Q: What does PBE give for Heusler VFe<sub>2</sub>Al (remark: doubtful: it includes the strain energy of another functional's geometry)?
A: The E<sub>f</sub> is -0.41 eV atom⁻¹.